Computed values

[HSE06] intermetallic TiTa4W5 (110) surface (P4/mmm, No. 123), 6.8 Å thick (remark: doubtful: it includes the strain energy of another functional's geometry): γ_surf = 3.12 J m⁻²